Computed values

At the r2SCAN+rVV10 level, a surface Ga atom (bonded to 3 As, and to O of the adsorbate; 2.6 Å below the adsorbate-free surface's top heavy atom) beside intact adsorbed O2 on bare In0.5Ga0.5As(110) (coverage 0.69 per nm²) (remark: the alloy is an ordered stand-in; a bond of the surface opens) shows a shortest Ga–As bond length of 2.42 angstrom, a maximum bond distance r_max(Ga–As) of 2.46 angstrom and a d(Ga–O_ads) of 1.91 angstrom.